First-principles data

We ran r2SCAN on Na2W6N9 in P-62m and found that its heat of formation is -0.6 eV per atom.